First-principles data

- orthorhombic KLiO (space group Cmce), (001) slab, d_slab = 6.4 Å: WC theoretical electronic band gap 2.08 eV
- Sr3In2P4 (space group Pnnm): r2SCAN+D4 formation energy from the elements -1.01 eV/atom